Simulation summary

bare α-Al2O3(0001), F atom (bonded to C; one of 4 alike) of intact adsorbed hexafluoroacetylacetone (enol), coverage 0.73 per nm² by PBEsol ΔSCF on r2SCAN+rVV10 geometries (remark: not checked against measurements; at best metastable, as a reacted form is lower; a bond of the surface opens) → core-level F 1s binding-energy shift (relative to F bonded to C in gaseous Hhfac, a weighted mean over 5 such atoms) -0.37 eV
In2O3(111) (bixbyite, clean surface), F atom (bonded to 2 In of the surface) of reacted F2 (split into 2 × F (on In)), θ = 0.56 nm⁻² by HSE06 ΔSCF on r2SCAN+rVV10 geometries (remark: not checked against measurements; other products may be lower) → F 1s core-level shift (CLS) from F bonded to F in the free F2 molecule -7.99 eV
germanium, nearest-neighbor Sn_Ge–F_i pair, at the measured lattice, charge +1, atom: F with 1 Ge at 1.88 Å and 1 Sn at 2.08 Å, part of the defect by HSE06 ΔSCF on r2SCAN geometries (remark: such values missed their lab check, which had only other elements; one k-point can split like atoms by about 0.3 eV) → F 1s core-level binding energy shift relative to interstitial F in charge state -1 3.72 eV
bare C54-TiSi2(001), F atom (bonded to Ti of the surface) of reacted CF (split into C (on Si and Ti) and F (on Ti)), coverage 0.64 per nm² by RPBE ΔSCF on r2SCAN+rVV10 geometries (remark: not checked against measurements; the thin slab distorts; the surface is metastable, as it has a lower form; other products may be lower) → F 1s BE shift (after adding the work function of the surface without adsorbates, reference: F attached to H in HF vapor) -6.95 eV
Si(100)-(2×1), with one OH and one H on each dimer, and every OH on the same side of the row, F atom (bonded to Si of the surface; one of 3 alike) of reacted ClF3 (split into Cl (on Si) and 3 × F (on Si)), coverage 0.85 per nm² by HSE06 ΔSCF on r2SCAN+rVV10 geometries (remark: not checked against measurements; the surface is metastable, as it has a lower form; other products may be lower) → ΔBE F 1s vs. gaseous ClF3 reference averaged over 3 F atoms bonded to Cl -3.56 eV
pristine Mo(110), F atom (in C4F4; bonded to C, and to Mo of the surface; one of 2 alike) of reacted hexafluorobutadiene (split into C4F4 (on Mo) and 2 × F (on Mo)), θ = 0.89 nm⁻² by RPBE ΔSCF on r2SCAN+rVV10 geometries (remark: not checked against measurements; other products may be lower) → EB(F 1s) plus adsorbate-free surface work function, minus EB of F bonded to C in gaseous C4F6 (F–C 1.31 Å) -4.92 eV
pristine monoclinic HfO2(-111), F atom (bonded to Si; F-Si 1.63 Å) of intact adsorbed SiF4, θ = 0.76 nm⁻² by PBEsol ΔSCF on r2SCAN+rVV10 geometries (remark: not checked against measurements; at best metastable, as a reacted form is lower) → F 1s binding energy shift relative to F bonded to Si in gas-phase SiF4 -3.85 eV
pristine Pt(111), F atom (bonded to Pt of the surface) of adsorbed atomic F, θ = 0.94 nm⁻² by PBEsol ΔSCF on r2SCAN+rVV10 geometries (remark: not checked against measurements) → F 1s BE shift (after adding the work function of the surface without adsorbates, reference: F attached to H in HF vapor) -6.97 eV
(111) face of TiN with NH filling all positions of the missing next nitrogen layer, F atom (in F4S, which has no bond to the surface; bonded to S; accepting an H bond from N; one of 2 alike) of reacted SF6 (split into F4S (with no bond to the surface) and 2 × F (on Ti)), θ = 1.08 nm⁻² by RPBE ΔSCF on r2SCAN+rVV10 geometries (remark: not checked against measurements; an idealized termination; other products may be lower; a charge-transfer final state, so the main line may lie higher) → F 1s BE shift (after adding the work function of the surface without adsorbates, reference: F attached to S in SF6 vapor) -6.96 eV
bare GaAs(110), F atom (bonded to Ga of the surface) of reacted XeF2 (split into Xe (with no bond to the surface), F (on Ga) and F (on As)), coverage 0.74 per nm² by r2SCAN ΔSCF on r2SCAN+rVV10 geometries (remark: not checked against measurements; other products may be lower) → F 1s binding energy shift relative to F bonded to Xe in gas-phase XeF2 -3.16 eV, F 1s BE shift, initial-state part (reference: F bonded to Xe in gas-phase XeF2) -1.56 eV, screening contribution to the F 1s binding energy shift with respect to F bound to Xe in gaseous XeF2 -1.60 eV
pristine monoclinic ZrO2(-111), F atom (bonded to W, and to Zr of the surface; one of 3 alike) of intact adsorbed WF6, θ = 0.75 nm⁻² by r2SCAN ΔSCF on r2SCAN+rVV10 geometries (remark: not checked against measurements; at best metastable, as a reacted form is lower) → F 1s binding energy shift relative to F bonded to W in gas-phase WF6 -2.49 eV, F 1s BE shift, initial-state part (reference: F bonded to W in gas-phase WF6) -1.16 eV, screening contribution to the F 1s binding energy shift with respect to F bound to W in gaseous WF6 -1.33 eV
uncovered (100) face of Si0.5Ge0.5, reconstructed into asymmetric dimers with primitive (2×2) periodicity, F atom (bonded to Ge of the surface) of reacted NF3 (split into FN (on Ge and Si), F (on Si) and F (on Ge)), θ = 0.82 nm⁻² by HSE06 ΔSCF on r2SCAN+rVV10 geometries (remark: not checked against measurements; one random arrangement of the alloy; other products may be lower) → F 1s binding energy shift relative to F bonded to N in gas-phase NF3 -5.71 eV
hydroxylated wurtzite ZnO(10-10), with 3.0 terminal OH, 3.0 bridging OH and 3.0 H2O per nm², F atom (in F5W; bonded to W; accepting an H bond from O; one of 4 alike) of the adsorbed product of the step O-H* + WF6 → O-WF5* + HF, coverage 0.75 per nm² by PBEsol ΔSCF on r2SCAN+rVV10 geometries (remark: not checked against measurements; the product may have lower forms; less sure, as electrons probably drifted into a level that the hole pulls down) → F 1s binding energy shift relative to F bonded to W in gas-phase WF6 -2.73 eV
pristine Co(0001), F atom (in F5W; bonded to W, and to Co of the surface; F-W 1.95 Å, F-surface Co 2.14 Å; one of 2 alike) of the adsorbed product of the step WF6 → WF5* + F*, θ = 1.19 nm⁻² by r2SCAN ΔSCF on r2SCAN+rVV10 geometries (remark: not checked against measurements; the product may have lower forms) → F 1s BE shift (after adding the work function of the surface without adsorbates, reference: F attached to W in WF6 vapor) -4.05 eV, F 1s BE shift, initial-state part (adsorbate-free surface WF added, reference: F bonded to W in gas-phase WF6) -1.17 eV, F 1s BE shift due to final-state effects, referenced to F bound to W in WF6 vapor (WF of the adsorbate-free surface added to the BE) -2.88 eV
low-cristobalite SiO2 (101) facet carrying trimethylsilyloxy groups at 2.4/nm² and OH at 2.4/nm², F atom (in F2Si; bonded to Si; one of 2 alike) of reacted SiF2 (turned into CH3F2Si (with CH3 from the slab, on Si)), θ = 0.61 nm⁻² by HSE06 ΔSCF on r2SCAN+rVV10 geometries (remark: not checked against measurements; one of several forms of this termination; other products may be lower) → F 1s binding energy shift relative to F bonded to Si in gas-phase SiF2 -1.84 eV
tetragonal zirconium(IV) silicate (space group I41/amd), nearest-neighbor F_O–V_O pair, charge +1, atom: F with 1 Si at 1.78 Å and 2 Zr at 2.28 to 2.48 Å, part of the defect by r2SCAN ΔSCF (remark: such values missed their lab check, which had only other elements) → F 1s core-level shift with respect to F_O in the +1 charge state -1.11 eV, initial-state F 1s binding-energy shift with respect to the F_O defect with charge +1 -0.70 eV, F 1s XPS shift due to final-state effects (referenced to fluorine substituting for oxygen in the +1 charge state) -0.41 eV
bare InP(110), F atom (bonded to In of the surface) of reacted NF3 (split into N (on In and P), 2 × F (on P) and F (on In)), coverage 0.68 per nm² by HSE06 ΔSCF on r2SCAN+rVV10 geometries (remark: not checked against measurements; other products may be lower) → F 1s binding energy shift relative to F bonded to N in gas-phase NF3 -7.31 eV
clean, distorted cubic TaN(100) surface, F atom (bonded to C; one of 2 alike) of intact adsorbed CHF3, θ = 0.65 nm⁻² by RPBE ΔSCF on r2SCAN+rVV10 geometries (remark: not checked against measurements; the thin slab distorts; the surface is metastable, as it has a lower form; the slab is probably too thin, so it may be 0.4 eV off; the hole is probably overscreened in this small cell) → F 1s BE shift (after adding the work function of the surface without adsorbates, reference: F attached to C in CHF3 vapor) -1.48 eV
tetragonal hafnium(IV) silicate (space group I41/amd), nearest-neighbor F_O–La_Hf pair, charge 0, atom: F with 1 Si at 1.65 Å, 1 La at 2.40 Å and 1 Hf at 2.43 Å, part of the defect by HSE06 ΔSCF on r2SCAN geometries (remark: such values missed their lab check, which had only other elements) → F 1s core-level shift with respect to F_O in the +1 charge state -0.36 eV
Ir(111), with a quarter layer of O in fcc hollows (2×2), F atom (bonded to Ti, and to Ir of the surface; F-Ti 1.93 Å, F-surface Ir 2.14 Å) of intact adsorbed TiF4, coverage 0.98 per nm² by PBEsol ΔSCF on r2SCAN+rVV10 geometries (remark: not checked against measurements; partly dissociated, with a bond stretched by over 18%; a bond of the surface opens) → F 1s BE shift (after adding the work function of the surface without adsorbates, reference: F attached to Ti in TiF4 vapor) -3.39 eV
CaF2 (space group Fm-3m), La on Ca's site next to a vacancy of F, charge 0, atom: F with 3 Ca at 2.39 Å and 1 La at 2.42 Å, 2.4 Å from the defect by r2SCAN ΔSCF (remark: such values missed their lab check, which had only other elements) → F 1s BE shift vs. pristine crystal 0.23 eV, initial-state F 1s binding-energy shift with respect to the pristine crystal 0.49 eV, final-state contribution to the F 1s core-level shift relative to the perfect crystal -0.26 eV
bare RuAl(110), F atom (bonded to Ta; F-Ta 1.88 Å) of intact adsorbed TaF5, coverage 1.00 per nm² by PBEsol ΔSCF on r2SCAN+rVV10 geometries (remark: not checked against measurements; a charge-transfer final state, so the main line may lie higher) → ΔEB(F 1s) + Φ(adsorbate-free surface), relative to the average over 5 F bonded to Ta in gaseous TaF5 -4.20 eV
La2O3(0001) (hexagonal phase, clean surface), F atom (bonded to C; one of 5 alike) of intact adsorbed hexafluoroacetylacetone (enol), θ = 0.83 nm⁻² by HSE06 ΔSCF on r2SCAN+rVV10 geometries (remark: not checked against measurements; a little less sure, as it converged slowly) → core-level F 1s binding-energy shift (relative to F bonded to C in gaseous Hhfac, a weighted mean over 6 such atoms) -1.77 eV
gaseous tetrafluoroethylene (C2F4), F atom (bonded to C; one of 4 alike), in the isolated-molecule limit by all-electron r2SCAN ΔSCF on r2SCAN+rVV10 geometries → F 1s binding energy shift relative to F bonded to H in gas-phase HF 0.55 eV
magnesium monoxide, nearest-neighbor B_Mg–F_O pair, charge 0, atom: F with 3 Mg at 1.86 to 1.98 Å, part of the defect by PBEsol ΔSCF on r2SCAN geometries (remark: such values missed their lab check, which had only other elements) → F 1s core-level shift with respect to F_O in the +1 charge state -1.92 eV